First-principles data

Hg4Zn4S7Se (P3m1, trigonal), uniaxially strained by -3% along [0001] by PW91 (remark: doubtful: it includes the strain energy of another functional's geometry) => total energy per atom referenced to zero strain 5.563 meV per atom
NaCdO2 (R-3m) by LDA => average DOS within approximately ±0.2 eV of the Fermi level 1.385 states/eV per atom, ⟨vF⟩ 1.172 10⁵ m/s
thiospinel iron indium sulfide, spin-polarized, FM by r²SCAN (remark: doubtful: it includes the strain energy of another functional's geometry) => heat of formation -0.7 eV per atom
Ga2AlP2Sb (P3m1, trigonal), using the Ga2AlAs2Sb cell parameters by LDA => elastic modulus C44 36.65 GPa, ν_VRH 0.200, longitudinal acoustic velocity (polycrystalline average) 5.104 km s⁻¹, vt (polycrystal) 3.125 km s⁻¹, θD from the mean sound velocity 355.4 K
Al2PAs (R3m), +4.5% biaxial strain in the (0001) plane by GFN1-xTB (tight binding) => average volume per atom 23 Å^3/atom
In2Ga5As7 (P1, triclinic), +1.2% (100) biaxial strain by PET-MAD-S 1.6 (machine-learned potential) => average volume per atom 25 Å^3/atom
Sb2Te3 (R-3m), +1% biaxial strain in the (0001) plane, other dimensions held by PBE+D3(BJ) => minimum optical phonon frequency ω_min at the Γ point (imaginary modes negative) 50.44 1/cm
Ga6NAs5 (P3m1, trigonal) by MACE-MPA-0+D3(BJ) (machine-learned potential) => heat of formation -0.2 eV per atom